{"formula": "Cr2NdAsO", "sg": "I4_1/amd", "xc": "DFT (r2SCAN)", "density [g/cm³]": 6.51, "energy above competing phases [meV/atom]": 82, "states at Fermi level [per eV per atom]": 0.17}
{"formula": "Sr2B2O5", "sg": "P4/nbm", "xc": "DFT (r2SCAN)", "density [g/cm³]": 4.28, "cohesive energy [eV/atom]": 6.30}
{"formula": "SnGaNi2Mn5", "sg": "P3m1", "xc": "DFT (r2SCAN)", "remark": "the magnetic order is undecided", "largest atomic moment [μB]": 3.76, "magnetisation [T]": 0.00, "size of the spin polarisation at Fermi level [%]": 0.0, "lead of parallel spins over the best other order [meV per magnetic atom]": -140}
{"formula": "α-HoSF", "xc": "DFT (r2SCAN)", "remark": "4f moments left out", "net moment [μB per atom]": 0.00}